Calculations on the etch step (*O)3Si(OSi(CH3)3) + HCl(g) → (*O)2SiCl(OSi(CH3)3) + *OH (HCl breaking the Si-O back bond) on SiO2 (amorphous) with 2.1 × 10¹⁴ OSiMe3/cm² and 2.1 × 10¹⁴ OH/cm² (at the Si that starts bonded to O at 1.59, O at 1.61, O at 1.65 and O at 1.65 Å, whose 1.65 Å bond breaks, 1.45 nm² cell) with r2SCAN+rVV10 (remark: one patch of a glass that a learned potential made; one site of one small amorphous model) yield a highest occupied level of the slab relative to the vacuum level before reaction of -7.00 eV, a vacuum-referenced lowest unoccupied eigenvalue of the slab prior to the step of -1.40 eV and an outward dipole moment of the cell at the TS relative to the unreacted surface of -0.18 e Å.